DFT results

Calculations on Ca2NiAlO5 (Ima2) with Meep, on r2SCAN yield an extinction ratio of the wire grid at 248 nm of 5.1 dB and a transmittance of the wire-grid polariser at a wavelength of 248 nm of 74 %. Calculations on FeCo6 (C2/m) with Meep, on r2SCAN yield an extinction ratio of the wire grid at 248 nm of 18.0 dB and a transmittance of the wire-grid polariser at a wavelength of 248 nm of 47 %. With Meep, on r2SCAN, we obtain for Sc6Zr2O (C2/m) an extinction ratio of the wire grid at 248 nm of 19.4 dB and a transmittance of the wire-grid polariser at a wavelength of 248 nm of 43 %. With Meep, on r2SCAN with the gap of HSE06, we obtain for Th3UN6 (R-3) an extinction ratio of the wire grid at 248 nm of 32.6 dB and a transmittance of the wire-grid polariser at a wavelength of 248 nm of 39 %.